{"compound": "Si(100)-(2×1), with one H on each dimer atom", "system": "N atom (in a molecule with no bond to the surface; bonded to 2 C and Ta; N-C 1.44 to 1.45 Å, N-Ta 2.04 Å; one of 4 alike) of intact adsorbed Ta(NMe2)5, coverage 0.85 per nm²", "method": "r2SCAN+rVV10", "height above the adsorbate-free surface's top heavy atom [Å]": 4.2}
{"compound": "bare (110)-oriented molybdenum surface", "system": "C atom (bonded to 3 H and N; one of 6 alike) of intact adsorbed HfCp(NMe2)3, adsorption density 0.89 nm⁻²", "method": "r2SCAN+rVV10", "remark": "partly dissociated, with a bond stretched by over 18%", "height above the adsorbate-free surface's top heavy atom [Å]": 5.1}
{"compound": "bare Cu(111)", "system": "O atom (bonded to C; O-C 1.14 Å) of intact adsorbed Ni(CO)4, coverage 1.14 per nm²", "method": "r2SCAN+rVV10", "height above the adsorbate-free surface's top heavy atom [Å]": 5.0}
{"compound": "hydroxylated monoclinic ZrO2(001), with 7.5 bridging OH per nm²", "system": "Hf atom (in C7H12HfNO; bonded to O, N and 5 C, and to 3 O of the surface) of the adsorbed product of the step O-Hf(C5H5)(NMe2)2* + H2O → O-Hf(C5H5)(NMe2)(OH)* + HNMe2 (earlier: HfCp(NMe2)3 binds at O-H and loses NMe2 as HNMe2), coverage 0.93 per nm²", "method": "r2SCAN+rVV10", "remark": "the product may have lower forms", "height above the adsorbate-free surface's top heavy atom [Å]": 1.1}
{"compound": "bare (110) face of NiAl", "system": "Cl atom (bonded to W, and to Al of the surface; Cl-W 2.43 Å, Cl-surface Al 2.34 Å; one of 2 alike) of intact adsorbed WOCl4, adsorption density 1.08 nm⁻²", "method": "r2SCAN+rVV10", "remark": "partly dissociated, with a bond stretched by over 18%", "height above the adsorbate-free surface's top heavy atom [Å]": 2.4}
{"compound": "hydroxylated alpha-phase Al2O3 (0001) with 15.3 × 10¹⁴ bridging OH groups per cm²", "system": "C atom (in a molecule with no bond to the surface; bonded to 4 C; C-C 1.51 to 1.54 Å) of intact adsorbed 2,2,6,6-tetramethyl-3,5-heptanedione (enol), adsorption density 0.73 nm⁻²", "method": "r2SCAN+rVV10", "height above the adsorbate-free surface's top heavy atom [Å]": 4.1}
{"compound": "bare NiSi(010), in the setting Pnma, whose b is the shortest axis", "system": "Hf atom (bonded to 4 I, and to 3 Si and 4 Ni of the surface) of intact adsorbed HfI4, coverage 0.89 per nm²", "method": "r2SCAN+rVV10", "remark": "the thin slab distorts; the surface is metastable, as it has a lower form; partly dissociated, with a bond stretched by over 18%; at best metastable, as a reacted form is lower", "height above the adsorbate-free surface's top heavy atom [Å]": 1.4}
{"compound": "bare (100) face of MgO", "system": "Cl atom (in Cl3Si; bonded to Si; Cl-Si 2.11 Å) of the adsorbed product of the step Si2Cl6 → SiCl3* + SiCl3* (SiCl3 = trichlorosilyl), adsorption density 0.71 nm⁻²", "method": "r2SCAN+rVV10", "remark": "the product may have lower forms", "height above the adsorbate-free surface's top heavy atom [Å]": 4.8}